Simulation summary

According to HSE06@PBE, the (001) surface plane of hafnium orthosilicate [P2_1/c] (5.0 Å film) has an ionization potential of 7.40 eV.
At the HSE06@PBE level, the (010) surface plane of ordered Ga0.75Al0.25P0.75As0.25 [Cm] (9.8 Å film) shows an electron affinity of 4.10 eV.